We ran r2SCAN meta-GGA on an O atom (bonded to 1 Ga and 2 Zn at 1.81 to 1.99 Å) in amorphous InGaZnO$_{4}$ with a low mass density of 4.75 g cm⁻³ (defect-free quenched configuration #1) (remark: such values missed their lab check; a learned potential made the glass) and found that its ¹⁷O NMR quadrupolar coupling parameter C_Q is 4.38 MHz and its EFG tensor asymmetry is 0.64.